DFT results

Calculations on monoclinic TlGeSe<sub>3</sub> (space group P2<sub>1</sub>/c) with DFT (r2SCAN) yield a theoretical direct gap E<sub>g</sub>^dir of 1.68 eV.

With hybrid DFT (HSE06), we obtain for monoclinic TaLaSr<sub>2</sub>O<sub>6</sub> (space group P2<sub>1</sub>/c) a theoretical direct gap E<sub>g</sub>^dir of 5.50 eV and a theoretical E<sub>g</sub> (with SOC) of 5.30 eV.

Calculations on tetragonal RuTiO<sub>4</sub> (space group I4<sub>1</sub>/a) with hybrid DFT (HSE06) yield a theoretical direct gap E<sub>g</sub>^dir of 1.83 eV.

Calculations on monoclinic CuAgF<sub>4</sub> (space group P2<sub>1</sub>) with hybrid DFT (HSE06) yield a theoretical direct gap E<sub>g</sub>^dir of 2.71 eV.

Calculations on orthorhombic WBe<sub>3</sub>N<sub>4</sub> (space group Pmc2<sub>1</sub>) with hybrid DFT (HSE06) yield a theoretical direct gap E<sub>g</sub>^dir of 1.38 eV.

With hybrid DFT (HSE06), we obtain for 2H-barium nickelate a theoretical direct gap E<sub>g</sub>^dir of 3.25 eV.

Calculations on monoclinic GeSb<sub>2</sub>Se<sub>5</sub> (space group P2<sub>1</sub>/c) with HSE06+D3 yield a theoretical direct gap E<sub>g</sub>^dir of 0.70 eV and a volumetric mass density of 5.51 g/cm³.

With hybrid DFT (HSE06), we obtain for orthorhombic ordered Sr<sub>0.5</sub>Ca<sub>0.5</sub>HfO<sub>3</sub> (space group Pmc2<sub>1</sub>) a theoretical direct gap E<sub>g</sub>^dir of 6.01 eV.